{"formula": "GaAlAsSb", "sg": "R3m", "xc": "r2SCAN+D3(BJ)", "cell volume per atom [Å^3/atom]": 25.5}
{"formula": "ordered Ge0.2Si0.8C", "sg": "P3m1", "xc": "MACE-MPA-0 (machine-learned potential)", "cell volume per atom [Å^3/atom]": 10.9}
{"formula": "CdInAlO4", "sg": "R3m", "case": "biaxially strained by +0.75% in the (0001) plane", "xc": "PBEsol", "cell volume per atom [Å^3/atom]": 12.4}
{"formula": "PbCd2S3", "sg": "Cc", "case": "atomic ordering with P1 symmetry", "xc": "PBE", "cell volume per atom [Å^3/atom]": 29.3}